First-principles data

Task: estimate the PET-OMAD-S (machine-learned potential) result for HfTaAu [P4/nmm] (remark: without LO-TO splitting).
Answer: highest zone-center phonon 156 cm⁻¹

Task: estimate the SevenNet-0 (machine-learned potential) result for rhombohedral Pd2LaMg [R-3m, #166] (remark: without LO-TO splitting).
Answer: highest zone-center phonon 257 cm⁻¹

Task: estimate the PBEsol result for tetragonal Zn2MgSe3 [I-4m2, #119] (remark: without LO-TO splitting).
Answer: highest zone-center phonon 320 cm⁻¹

Q: What does PET-OMat-S (machine-learned potential) give for hexagonal AlSr6Sb2 [P-62m, #189] (remark: without LO-TO splitting)?
A: The highest zone-center phonon is 191 cm⁻¹.

Task: estimate the SevenNet-0 (machine-learned potential) result for tetragonal Ag2RhZr [I4/mmm, #139] (remark: without LO-TO splitting).
Answer: highest zone-center phonon 203 cm⁻¹

Q: What does EAM (force field) give for tetragonal NiPt4Co4 [I4/mmm, #139] (remark: without LO-TO splitting)?
A: The highest zone-center phonon is 250 cm⁻¹.

Q: What does PET-MAD-S 1.6 (machine-learned potential) give for tetragonal Ru3GeSi2 [P4/mmm, #123] (remark: without LO-TO splitting)?
A: The highest zone-center phonon is 419 cm⁻¹.

Task: estimate the PET-OMat-S (machine-learned potential) result for trigonal Al4GaFe7 [P-3m1, #164] (remark: without LO-TO splitting).
Answer: highest zone-center phonon 366 cm⁻¹

Task: estimate the PET-OMat-S+D3(BJ) (machine-learned potential) result for HfZr2S3Se3 [Cm] (remark: without LO-TO splitting).
Answer: highest zone-center phonon 313 cm⁻¹

Q: What does PBEsol give for Hf3Fe2In [P4/mmm] (remark: without LO-TO splitting)?
A: The highest zone-center phonon is 241 cm⁻¹.

Q: What does PBEsol give for rhombohedral Sn4Pd3 [R-3m, #166] (remark: without LO-TO splitting)?
A: The highest zone-center phonon is 209 cm⁻¹.

Task: estimate the PBEsol result for trigonal Bi2Na5Cs [P3m1, #156] (remark: without LO-TO splitting).
Answer: highest zone-center phonon 193 cm⁻¹